HSE06 run on Sr2Hf2Ta2O11 in P21/c finished: formation energy = -3.30 eV per atom
r²SCAN run on Zr6CoTl2 in P-62m finished: formation energy = -0.20 eV per atom
r²SCAN run on CaCu2Sn2 in P4/nmm finished: formation energy = -0.31 eV per atom
r²SCAN run on KMnF4 in C2/c finished: formation energy = -2.98 eV per atom
r²SCAN run on Cs2LiCu3F12 in R-3m finished: formation energy = -2.22 eV per atom
r²SCAN run on Rb2NaLiTe2 in P-4m2 finished: formation energy = -1.22 eV per atom
GGA-PBE run on Cs3NaS in P63/mmc finished: formation energy = -0.57 eV per atom
r²SCAN run on Li2PdTl in F-43m finished: formation energy = -0.39 eV per atom
r²SCAN run on YMgFeCo in Pmma finished: formation energy = -0.09 eV per atom
r2SCAN+U run on Rh2UO6 in P-31m finished: formation energy = -1.94 eV per atom
r²SCAN run on Li2VCoAs2 in P-4m2 finished: formation energy = -0.60 eV per atom
r²SCAN run on AlB2O4F in Cm finished: formation energy = -2.85 eV per atom